Crystal; Theory; Result
I4/mmm Bi2O2Se(101) on Pc Ag2ZnSiS4(010); r²SCAN+rVV10 with HSE06 band edges; "valence-band edge of the film above that of the substrate 0.309 eV; conduction-band edge of the film above that of the substrate -1.72 eV"
F-43m InAs(100) on Pm-3m KMnF3(100); r²SCAN+rVV10; "ideal work of separation 0.742 J/m²; shortest distance across the interface 2.19 Å; interface dipole -0.164 eV"